DFT results

- Hf4TiC5 (space group I4/m): r2SCAN calculated bandgap 0.00 eV
- BaSrAg2Zn2(11-20) surface (space group P-3m1), 6.9-Å-thick slab: HSE06 calculated bandgap 0.00 eV
- InAlSe2(100) surface (space group P-1), 4.9-Å-thick slab: HISS calculated bandgap 2.21 eV
- Nb3Se4 (space group P63/m), (0001) surface, 8.6 Å film: vdW-DF-C09 calculated bandgap 0.00 eV; vs experiment: bulk Nb3Se4 (Nb3Te4 type, P63/m): band gap 0 eV (a metal, no gap)
- InGaSeTe (space group P3m1), 2D slab, 2L: r²SCAN+D3(BJ)-ATM calculated bandgap 0.60 eV
- BaLa2O2(101) surface (space group I4/mmm), 8.1-Å-thick slab: r2SCAN calculated bandgap 0.00 eV
- CoPtAl2 (space group P4/mmm): LDA calculated bandgap 0.00 eV
- Ca2BiF(001) surface (space group P21/c), 10.3-Å-thick slab: PBEsol calculated bandgap 1.52 eV
- SrSnS2(100) surface (space group P21/m), 12.6-Å-thick slab: HISS calculated bandgap 1.85 eV
- BaSr (space group I41/amd): r²SCAN-L calculated bandgap 0.00 eV
- Ag5In2Sn2(001) surface (space group P-1), 11.2-Å-thick slab: r2SCAN calculated bandgap 0.00 eV
- BaPdAs, (11-20) film, about 9 Å thick, with Co for the outermost Pd: HSE06 calculated bandgap 0.00 eV
- TiNb4Mo5 (space group P4/mmm): r2SCAN calculated bandgap 0.00 eV
- InAl3As2Sb2 (space group Cm): HSE06 calculated bandgap 1.23 eV
- B1 aluminum nitride: HSEsol calculated bandgap 6.03 eV; vs experiment: AlN (wurtzite, P63mc): band gap 6.23 eV
- CoTeS (space group P3m1), 2D slab, layer number N = 1: HSE06 calculated bandgap 0.00 eV